Computed values

PBEsol predicts that CaCuSiGe2 (space group No. 107) has a frequency of the lowest Γ-point optical mode (negative values denote imaginary frequencies) of 106.8 cm-1, a ρph(300 K) in the ab plane of 12.74 μΩ cm, a phonon-induced electrical resistivity in the c direction at 300 K of 63.67 μΩ cm, an electron-phonon coupling constant λ of 0.443 and an electronic MFP λe (T = 300 K) of 10.90 nm.
WC gives fcc gold (uniaxial strain ∥ [111]: +1.5%) a DOS within ~0.2 eV of EF of 0.279 states/eV per atom, a mean magnitude of the group velocity on the Fermi surface of 13.73 10⁵ m/s, a direction-averaged Drude plasma frequency of 9.001 eV, an in-plane Drude plasma frequency of 9.028 eV, a c-axis Drude plasma frequency of 8.948 eV and a directionally averaged resistivity–mean free path product of 8.481 10⁻¹⁶ Ω m². Experiment gives unstrained Au (Fm-3m) a plasma energy of 9 eV (approximate, Drude plasma energy), a plasma energy of 9 eV (Drude, interband term separate) and a plasma energy of 8.6 eV (Drude fit to optical data).
SevenNet-0+D3(BJ) (machine-learned potential) gives BaGa2O4 (space group P21) (remark: without LO-TO splitting) a maximum zone-center phonon frequency (no LO-TO splitting) of 743 cm-1.
WC gives LiHfIrGe (space group No. 216) a harmonic mean of the directional hole effective masses of 0.622 mₑ.
HSE06 predicts that Sc3CoAl3Si2 (space group No. 189) has a DOS within ~0.2 eV of EF of 0.226 states/eV per atom.
SCAN gives AlPt2Zn2Ga2 (space group No. 166) a DOS within ~0.2 eV of EF of 0.289 states/eV per atom.
HSE06 predicts that NbMo2C (space group No. 63) (same cell size and shape as NbV2C) has a calculated electronic band gap of 0.00 eV.
r2SCAN gives Pt2AuZn3 (space group No. 123) (pressurized to 3 GPa) a DOS within ~0.2 eV of EF of 0.246 states/eV per atom.